oxygen interstitial (O_i) in low-density amorphous InGaZnO4, density 5.24 g/cc, at a site where it rests at charge 0 as a peroxide ion, with O bonded to Ga at 1.93 Å, In at 2.14 Å, and O bonded to In at 2.24 Å, Zn at 2.31 Å, In at 2.31 Å, Fermi level at the conduction band minimum, against ½O2 by HISS (remark: a learned potential made the glass; not checked against measurements, and a related check on crystals missed; one site in one model) -> ΔEf (charge 0) 0.89 eV, ΔEf (charge -2) -1.28 eV
chlorine-on-oxygen substitutional defect in amorphous indium-gallium-zinc oxide (In:Ga:Zn molar ratio of 2:3:1), in place of an O atom that was bonded to Ga at 1.94 and 2.06 Å and In at 2.23 and 2.37 Å, Fermi level at the bottom of the conduction band, with 1/2 Cl2 and 1/2 O2 as references by DD-PBE0 (remark: a learned potential made the glass; not checked against measurements; one site in one model; includes a lasting rearrangement of the glass) -> ΔEf (charge -1) 1.85 eV
SiF3 on the Si-terminated IrSi(011) surface (axes b < a < c) by RPBE//rev-vdW-DF2 (remark: the same calculation in rev-vdW-DF2 missed its lab check) -> formation energy relative to HF(g), SiH4(g) and H2(g) -4.10 eV
CCH2CHC* on Rh(211) by r2SCAN+rVV10//rev-vdW-DF2 (remark: the same calculation in rev-vdW-DF2 missed its lab check; the slab's lower magnetic state isn't used) -> ΔE_form (ref. CH4(g) and H2(g)) 3.74 eV
Cl on O's site in amorphous In-Ga-Zn oxide (In:Ga:Zn = 3:2:1), at an O site originally bonded to Ga at 1.82 Å, Zn at 1.88 Å, In at 2.14 Å, Fermi level at the conduction band minimum, against ½Cl2 and ½O2 by HISS (remark: a learned potential made the glass; not checked against measurements; one site in one model) -> ΔEf (charge +1) 2.33 eV, ΔEf (charge -1) 3.95 eV
an O vacancy near the interface of amorphous Al2O3 on amorphous InGa3Zn2O8, 2.4 Å into the amorphous InGa3Zn2O8 from interface 1, at a site bonded to 2 Ga + 2 Zn, Fermi level at the VBM of amorphous InGa3Zn2O8, against O2 molecules by r²SCAN (remark: one site in one model; includes a wider rearrangement of the stack; not converged with the cell's size; not checked against measurements) -> ΔEf, charge state +1 2.52 eV, ΔEf, charge state 0 4.03 eV
C2 bound to the Si-terminated (210) face of TiSi (unit cell with b < c < a) by RPBE//rev-vdW-DF2 (remark: the same calculation in rev-vdW-DF2 missed its lab check) -> ΔE_form (ref. CH4(g) and H2(g)) 4.18 eV
adsorbed SiH2 on silicon-terminated MoSi2(10-11) (hexagonal polymorph) by RPBE//rev-vdW-DF2 (remark: the same calculation in rev-vdW-DF2 missed its lab check; some starts fell apart, so it may be short-lived) -> ΔE_form (ref. SiH4(g) and H2(g)) -0.36 eV
P2* on Ir(211) by RPBE//rev-vdW-DF2 (remark: the same calculation in rev-vdW-DF2 missed its lab check; a pose with a barely broken bond is lower; some starts fell apart, so it may be short-lived) -> ΔE_form (ref. PH3(g) and H2(g)) -3.13 eV
B_ad on Ru(0001) by rev-vdW-DF2 (remark: this method missed its lab check) -> ΔE_form (ref. BH3(g) and H2(g)) -1.19 eV
substitutional N on the O site in amorphous In-Ga-O (In:Ga = 1:2), at an O site originally bonded to Ga at 1.85 Å, In at 2.12 Å, In at 2.19 Å, Ga at 2.21 Å, Fermi level at the conduction band minimum, against ½N2 and ½O2 by HSE06 (relaxed in HSE06) (remark: a learned potential made the glass; not checked against measurements, and a related check on crystals missed; one site in one model; a lower form of another sort isn't counted) -> ΔEf (charge 0) 5.69 eV
V_O-2H complex in a-GaZnO with Ga:Zn = 5:1, site-averaged, EF at the CBM, relative to ½O2 and ½H2 by HSE06 (remark: a learned potential made the glass; not checked against measurements) -> ΔEf (charge +2) 4.31 eV, ΔEf (charge 0) 4.06 eV
CF* on Cu(111) by optB88-vdW//rev-vdW-DF2 (remark: the same calculation in rev-vdW-DF2 missed its lab check) -> formation energy relative to CH4(g), HF(g) and H2(g) 3.05 eV
CH2CHC(ads) on TiSi2(021) (C49 structure, Si termination, a < c < b) by RPBE//rev-vdW-DF2 (remark: the same calculation in rev-vdW-DF2 missed its lab check) -> ΔE_form (ref. CH4(g) and H2(g)) 3.95 eV
interstitial H near the interface of amorphous HfO2 on amorphous InGaZnO4, 5.8 Å into the amorphous InGaZnO4 from interface 2, bonded to 1 O at charge +1, bonded to 1 O at charge -1, Fermi level at the VBM of amorphous InGaZnO4, against H2 molecules by HSE06 (remark: one site in one model; the H stays a proton, with its electrons on the stack's own atoms; not checked against measurements) -> ΔEf, charge state -1 3.35 eV
P_ad on Mo(110) by r2SCAN+rVV10//rev-vdW-DF2 (remark: the same calculation in rev-vdW-DF2 missed its lab check) -> ΔE_form (ref. PH3(g) and H2(g)) -2.59 eV